Relaxed structures from a DFT study of these cases:
- bulk polar (Pca21) Hf0.5Zr0.5O2; ordered alloy, stress-free
- bulk bcc W; stress-free
- a shorted capacitor of polar (Pca21) Hf0.5Zr0.5O2 (001) between W(110) electrodes; 8 cation planes thick, ordered alloy, bcc W strained to fit the film, abrupt single-domain model

They can include metastable forms, forms that only their symmetry keeps from distorting, and reference structures, such as a clean host or a free molecule. Many lattices were held, and may come from another functional. Learned potentials proposed many of the starting structures, and made any amorphous part.

A periodic stack of film and electrode (24 Hf, 96 O, 11 Ti, 44 W and 24 Zr atoms), relaxed in r2SCAN+rVV10 with its third lattice vector free:
199
Lattice="5.2453 0 0 0.0046 15.1053 0 -1.4112 -3.1322 31.6767" pbc="T T T"
Hf 5.117 10.036 0.015
O 0.806 6.595 0.599
O 3.418 11.026 0.63
O 3.402 0.957 0.666
O 0.785 1.532 0.779
O 3.499 6.015 0.8
O 0.862 11.587 0.837
O 1.422 8.972 1.055
O 4.023 13.624 1.125
O 1.384 14.086 1.14
O 4.013 3.541 1.162
O 1.37 4.032 1.161
O 4.054 8.645 1.168
Zr 2.763 -0.029 2.393
Hf 0.16 2.62 2.431
Hf 0.156 7.586 2.368
Zr 2.727 10.044 2.387
Hf 0.154 12.724 2.432
Zr 2.784 4.926 2.451
O 4.521 0.974 3.225
O 1.902 1.623 3.224
O 1.898 6.634 3.153
O 4.492 11.057 3.182
O 4.53 6.001 3.256
O 1.871 11.673 3.253
O 1.131 8.984 3.63
O 3.84 3.612 3.726
O 1.193 3.977 3.722
O 3.773 8.691 3.674
O 3.814 13.711 3.693
O 1.182 14.058 3.705
Zr 2.454 7.645 4.922
Hf -0.185 10.009 4.912
Hf -0.184 -0.062 4.958
Zr 2.45 2.609 4.984
Hf -0.17 4.96 4.983
Zr 2.451 12.695 4.969
O 3.333 0.934 5.741
O 3.325 5.967 5.715
O 0.708 6.626 5.736
O 3.341 11.013 5.714
O 0.696 11.66 5.745
O 0.698 1.592 5.759
O 4.047 8.648 6.213
O 1.404 9.011 6.197
O 4.041 13.683 6.247
O 1.395 14.047 6.25
O 4.035 3.607 6.26
O 1.393 3.971 6.256
Zr 2.772 -0.063 7.504
Hf 0.152 2.622 7.506
Zr 2.773 4.986 7.498
Hf 0.158 7.669 7.468
Zr 2.774 10.016 7.469
Hf 0.156 12.691 7.49
O 1.897 6.671 8.242
O 1.899 11.7 8.246
O 4.516 0.968 8.302
O 1.894 1.622 8.262
O 4.533 6.003 8.261
O 4.521 11.036 8.273
O 3.828 3.626 8.782
O 1.188 3.981 8.782
O 3.829 8.658 8.756
O 1.184 9.027 8.759
O 3.83 13.689 8.787
O 1.186 14.053 8.792
Hf -0.183 -0.078 10.041
Zr 2.461 2.61 10.031
Hf -0.172 4.971 10.018
Zr 2.452 7.665 10.013
Hf -0.181 10.005 10.018
Zr 2.442 12.687 10.032
O 3.335 0.932 10.816
O 0.706 1.579 10.828
O 3.325 5.969 10.762
O 0.706 6.629 10.806
O 3.314 10.999 10.769
O 0.693 11.665 10.817
O 1.384 -1.07 11.34
O 4.05 3.613 11.309
O 1.403 3.967 11.302
O 4.033 8.645 11.299
O 1.391 9.011 11.3
O 4.033 13.676 11.329
Zr 2.782 4.988 12.539
Hf 0.167 7.676 12.539
Zr 2.773 -0.074 12.581
Hf 0.177 2.625 12.558
Zr 2.765 10.04 12.559
Hf 0.152 12.685 12.584
O 1.894 1.623 13.341
O 4.528 6.003 13.328
O 1.889 6.656 13.336
O 4.527 10.994 13.302
O 4.482 1.013 13.432
O 1.877 11.707 13.373
O 3.879 3.612 13.832
O 1.247 3.999 13.83
O 3.841 8.613 13.836
O 1.214 9.046 13.847
O 1.188 -1.001 13.895
O 3.847 13.666 13.872
Hf -0.269 -0.087 15.136
Zr 2.468 2.639 15.109
Hf -0.192 4.95 15.057
Zr 2.378 7.691 15.129
Hf -0.279 9.916 15.096
Zr 2.297 12.772 15.194
O 3.657 11.355 15.863
O 1.089 1.286 15.99
O 1.103 6.245 16.009
O 3.754 6.356 16.003
O 0.929 11.336 16.043
O 3.767 1.315 16.209
O 3.65 -1.161 16.346
O 1.162 3.777 16.309
O 3.838 3.846 16.355
O 1.026 8.757 16.358
O 3.687 8.859 16.392
O 0.932 -1.219 16.479
Hf -0.094 2.509 17.397
Hf -0.23 7.349 17.383
Zr 2.307 10.364 17.385
Hf -0.429 12.492 17.402
Zr 2.374 0.141 17.481
Zr 2.427 5.032 17.561
O 4.248 5.62 18.546
O 1.495 6.797 18.595
O 3.901 10.913 18.631
O 0.804 1.056 18.748
O 4.121 8.25 18.937
O 1.323 9.506 18.906
Ti 2.729 12.487 19.788
Ti 1.619 2.79 19.899
Ti 3.931 4.041 20.033
Ti 0.838 5.42 20.022
Ti 3.278 6.781 20.026
Ti 0.282 11.026 19.981
Ti -0.235 -1.334 20.133
Ti -0.801 1.341 20.084
Ti 3.096 9.621 20.108
Ti 1.974 0.104 20.222
Ti 0.596 8.213 20.154
W 1.149 -2.058 22.242
W 2.991 2.092 22.247
W 0.123 3.441 22.238
W 2.483 4.808 22.244
W -0.384 6.187 22.244
W 4.011 11.708 22.222
W 3.502 -0.684 22.273
W 0.608 0.718 22.304
W 2.037 7.568 22.273
W -0.808 8.958 22.293
W 1.607 10.335 22.276
W 2.049 0.014 24.449
W -0.831 1.398 24.446
W 3.94 4.134 24.45
W 1.093 5.5 24.443
W 3.487 6.883 24.448
W -0.334 -1.369 24.452
W 1.549 2.767 24.459
W 0.623 8.261 24.466
W 3.003 9.636 24.469
W 0.149 11.004 24.454
W 2.538 12.373 24.453
W 1.077 -2.061 26.642
W 3.484 -0.674 26.627
W 0.609 0.686 26.63
W -0.343 6.165 26.644
W 2.978 2.08 26.659
W 0.126 3.453 26.671
W 2.519 4.796 26.683
W 2.047 7.548 26.654
W -0.801 8.967 26.689
W 1.579 10.324 26.686
W 3.948 11.68 26.698
W 2.002 -0.079 28.722
W -0.764 1.413 28.724
W 0.714 8.212 28.731
W 2.477 -2.644 28.793
W 3.54 6.893 28.777
W -0.431 -1.375 28.906
W 1.58 2.675 28.919
W 3.854 3.986 28.931
W 1.052 5.381 28.869
W 3.015 9.522 28.947
W 0.123 11.089 28.895
O -0.033 6.835 30.145
O 2.774 5.581 30.257
O 1.951 11.076 30.277
O -0.741 0.201 30.436
O 1.864 1.122 30.456
O -0.845 10.234 30.53
Hf 3.631 1.792 31.55
Zr 1.023 9.538 31.539
Zr 0.994 -0.526 31.554
Zr 1.157 4.408 31.612
Hf 3.665 11.93 31.591

A periodic stack of film and electrode (24 Hf, 96 O, 11 Ti, 44 W and 24 Zr atoms), relaxed in r2SCAN+rVV10 with its third lattice vector free:
199
Lattice="5.2453 0 0 0.0046 15.1053 0 0.794 6.4207 31.7648" pbc="T T T"
Zr 2.413 2.586 0.003
Hf 5.095 5.04 0.078
Zr 2.534 7.702 0.088
O 3.361 0.936 0.626
O 0.713 1.601 0.71
O 3.384 6.024 0.736
O 0.762 11.711 0.661
O 0.776 6.673 0.762
O 3.381 11.022 0.832
O 1.41 14.103 1.028
O 4.003 3.591 1.118
O 1.373 4.031 1.142
O 1.386 9.074 1.169
O 4.038 13.643 1.163
O 4.06 8.673 1.254
Hf 0.145 2.629 2.479
Zr 2.772 4.996 2.517
Hf 0.182 7.688 2.532
Hf 0.163 12.666 2.455
Zr 2.764 15.044 2.461
Zr 2.798 10.019 2.567
O 4.522 0.938 3.148
O 1.908 1.664 3.134
O 4.569 5.959 3.173
O 1.946 6.715 3.193
O 4.567 11.015 3.244
O 1.918 11.739 3.171
O 3.845 3.602 3.704
O 1.201 4.011 3.709
O 3.836 13.68 3.701
O 1.189 14.085 3.658
O 3.874 8.627 3.782
O 1.22 9.054 3.765
Zr 2.438 2.616 5.015
Hf 5.07 4.969 5.018
Zr 2.449 12.691 5.017
Hf 5.059 15.029 4.986
Zr 2.449 7.666 5.073
Hf 5.07 10.001 5.066
O 3.299 15.995 5.637
O 0.657 1.647 5.653
O 3.298 5.922 5.657
O 0.664 6.684 5.699
O 3.292 10.961 5.679
O 0.676 11.72 5.699
O 4.009 3.585 6.247
O 1.366 4.007 6.247
O 4.017 13.658 6.246
O 1.367 14.086 6.227
O 4.008 8.622 6.308
O 1.363 9.047 6.301
Hf 5.404 2.636 7.527
Zr 2.781 4.975 7.548
Hf 5.411 12.707 7.537
Zr 2.786 15.043 7.533
Hf 5.414 7.675 7.576
Zr 2.79 10.012 7.588
O 1.939 1.684 8.141
O 4.568 5.946 8.194
O 1.948 6.72 8.179
O 4.575 10.982 8.206
O 1.943 11.757 8.172
O 4.566 16.019 8.177
O 3.867 3.592 8.778
O 1.218 4.016 8.777
O 3.878 8.625 8.827
O 1.232 9.053 8.83
O 3.868 13.662 8.778
O 1.226 14.091 8.772
Hf 5.067 15.03 10.047
Zr 2.445 2.626 10.054
Hf 5.068 4.97 10.06
Zr 2.447 7.669 10.107
Hf 5.066 9.993 10.098
Zr 2.448 12.691 10.071
O 3.283 5.912 10.674
O 0.654 6.704 10.71
O 3.28 10.94 10.684
O 0.652 11.739 10.688
O 3.287 15.984 10.663
O 0.657 16.769 10.674
O 4.001 3.586 11.304
O 1.363 4.015 11.299
O 4.009 13.653 11.304
O 1.358 14.087 11.301
O 4.001 8.613 11.355
O 1.355 9.056 11.366
Hf 5.409 2.636 12.548
Zr 2.789 4.984 12.587
Hf 5.426 7.677 12.617
Zr 2.806 10.015 12.633
Hf 5.414 12.694 12.571
Zr 2.794 15.033 12.574
O 1.979 11.795 13.132
O 1.949 16.794 13.147
O 4.61 5.902 13.169
O 1.981 6.754 13.17
O 4.622 10.929 13.174
O 4.587 15.999 13.176
O 3.887 3.563 13.838
O 1.238 4.009 13.817
O 3.881 13.638 13.825
O 1.231 14.096 13.832
O 3.913 8.596 13.888
O 1.264 9.067 13.923
Hf 5.059 4.928 15.057
Zr 2.447 7.679 15.146
Hf 5.06 9.999 15.136
Zr 2.411 12.733 15.089
Hf 5.041 15.033 15.072
Zr 2.436 17.676 15.064
O 3.241 10.94 15.536
O 3.293 5.895 15.584
O 0.642 6.71 15.624
O 0.638 11.766 15.59
O 3.23 15.92 15.597
O 0.62 16.755 15.701
O 1.333 3.908 16.341
O 3.934 3.616 16.409
O 3.933 8.7 16.425
O 3.974 13.624 16.375
O 1.263 14.145 16.398
O 1.294 8.988 16.559
Hf 5.262 7.539 17.546
Zr 2.693 4.958 17.575
Zr 2.753 10.175 17.56
Hf 5.418 12.727 17.569
Hf 5.36 17.766 17.568
Zr 2.824 14.863 17.654
O 4.744 10.845 17.901
O 2.128 12.105 17.859
O 0.763 5.707 17.992
O 3.345 6.834 18.021
O 4.111 16.316 18.071
O 1.475 16.394 18.452
W 0.737 5.388 20.001
W 3.206 6.825 20.047
W 4.9 10.836 19.98
W 2.126 12.314 19.971
W 1.54 15.021 20.142
W 4.07 16.413 20.137
W 1.333 17.795 20.128
W 4.452 13.657 20.15
W 3.666 19.141 20.165
W 5.508 8.182 20.308
W 2.595 9.517 20.285
W 2.171 4.74 22.304
W 4.556 6.084 22.335
W 1.177 10.264 22.338
W 3.555 11.607 22.298
W 0.692 12.944 22.271
W 3.062 14.33 22.303
W 5.475 15.728 22.311
W 2.628 17.082 22.321
W 5.047 18.475 22.317
W 1.688 7.426 22.355
W 4.051 8.848 22.364
W 0.735 5.405 24.538
W 3.123 6.778 24.529
W 5.501 8.149 24.533
W 2.613 9.525 24.521
W 4.98 10.91 24.504
W 2.125 12.285 24.501
W 4.512 13.661 24.496
W 1.649 15.022 24.501
W 4.051 16.399 24.52
W 1.205 17.775 24.517
W 3.587 19.142 24.523
W 4.564 6.097 26.732
W 1.711 7.453 26.747
W 4.062 8.825 26.718
W 1.16 10.206 26.704
W 3.534 11.593 26.695
W 5.909 12.959 26.675
W 3.061 14.333 26.689
W 5.458 15.714 26.723
W 2.622 17.072 26.711
W 5.047 18.449 26.705
W 2.195 19.832 26.725
Ti 5.557 8.216 28.941
Ti 2.604 9.432 28.853
Ti 4.82 10.8 28.858
Ti 1.954 12.145 28.865
Ti 4.433 13.602 28.882
Ti 1.605 14.94 28.893
Ti 1.256 17.756 28.918
Ti 3.76 19.065 28.853
Ti 0.761 20.589 28.908
Ti 3.929 16.377 28.977
Ti 3.27 6.667 29.085
O 5.486 12.263 30.039
O 2.681 13.571 30.024
O 2.105 16.38 30.245
O 4.875 17.776 30.186
O 4.418 20.439 30.304
O 4.856 15.041 30.395
Hf 5.81 16.489 31.711
Zr 3.334 19.057 31.73
Hf 5.846 21.49 31.758
